With DFT-HSE06, we obtain for K2AgAuZrTe4 [C222] a shear modulus (VRH average) of 6.04 GPa, a VRH-averaged elastic modulus E of 16.46 GPa, a ΔE_mix vs. C222 K2Ag2ZrTe4 and C222 K2Au2ZrTe4 of 0.617 meV/atom, a Poisson's ratio (Voigt–Reuss–Hill average) of 0.363, a polycrystalline longitudinal sound velocity of 2.291 km s⁻¹ and a polycrystalline shear wave velocity of 1.064 km s⁻¹.
Calculations on a (100) slab of La2Ni2Sn [#127] (film thickness 3.7 Å) with r²SCAN+rVV10 yield a near-Fermi-level density of states (DOS, window half-width ≈ 0.2 eV) of 0.908 states/eV per atom.
Calculations on copper-site tin in AgCu2PS4 [#31] (1-in-8 replacement) with DFT-r2SCAN yield a total spin magnetic moment of the cell of 1 Bohr magnetons and a highest spin moment of any atom of 0.201 Bohr magnetons.
With DFT-HSE06, we obtain for the neutral carbon vacancy (site 3 of 3) in GeSi2C3 [#8] (54-atom supercell) a max. displacement of host atoms of 0.759 angstrom.